Simulation summary

[HSE06+SOC] Ru₂CaP₂ (I4/mmm, #139): undoped conductivity over relaxation time (a, 300 K) = 360 ×10¹⁸ per Ω m s, undoped conductivity over relaxation time (a, 600 K) = 360 ×10¹⁸ per Ω m s, undoped conductivity over relaxation time (a, 900 K) = 360 ×10¹⁸ per Ω m s, undoped conductivity over relaxation time (c, 300 K) = 560 ×10¹⁸ per Ω m s, undoped conductivity over relaxation time (c, 600 K) = 560 ×10¹⁸ per Ω m s, undoped conductivity over relaxation time (c, 900 K) = 560 ×10¹⁸ per Ω m s
[r²SCAN] ZnBe2S3 (Fdd2) (remark: signs depend on the cell's orientation): piezoelectric strain coefficient (d15) = 1.3 pC/N, piezoelectric strain coefficient (d24) = -1.0 pC/N, piezoelectric strain coefficient (d31) = 0.6 pC/N, piezoelectric strain coefficient (d32) = -0.7 pC/N, piezoelectric strain coefficient (d33) = 0.1 pC/N